formula	space group	case	method	theoretical band gap [eV]	observed
TiO2	P4_2/nmc	on the lattice of HfO2	HSE06	3.17	unstrained TiO2 (phase not stated): band gap = 3.0 eV (298 K)
Pb2TeS	Cm	-	B3LYP	1.73	-
Ga3NSe3	P-62m	-	r2SCAN+D3(BJ)	1.57	-
AlScN2	P-3m1	-	HSE06	1.32	-